Crystal	Symmetry	Case	Theory	Result	expt.
CaIn$_2$	P6$_3$/mmc	Sr incorporated on the Ca sublattice (SrCa), 1 in every 12 substituted	PBE	lattice parameter a 4.974 Å; lattice parameter c 7.837 Å; doped-site bond distance d$_{avg}$, averaged over the 14 nearest neighbours 3.580 Å; relative variation of the volume per atom 0.851 %	-
O$_2$Si	P6$_3$22	B incorporated on the Si sublattice (BSi), 1 in every 12 substituted	PBEsol	theoretical largest spacing between adjacent energy levels near the Fermi level 5.278 eV; theoretical gap between the highest occupied and lowest unoccupied levels 0.000 eV	undoped O2Si (phase not stated): band gap = 9.0 eV (indirect)